Crystal & Space group & System & Theory & Remark & Energy of formation [eV/atom] \\
\hline
AuNiB & Pmn2$_1$, No. 31 & - & DFT-r2SCAN & doubtful: it includes the strain energy of another functional's geometry & 0.18 \\
Rb$_2$AgTiF$_6$ & Fm-3m, No. 225 & - & DFT-PBEsol & - & -2.66 \\
HfMoN$_2$ & P-3m1, No. 164 & - & DFT-PBEsol & doubtful: it includes the strain energy of another functional's geometry & -1.08 \\
SnMgO$_2$ & - & nanosheet & DFT-PBE & - & -1.73 \\